First-principles data

According to r2SCAN meta-GGA, O_C in diamond (C) (q = +2) has an interatomic separation r(O-C) for the 4 C atoms closest to O of 1.67 angstrom and an O–C bond-stretching force constant (4 nearest C neighbours) of -6.7 eV/Å².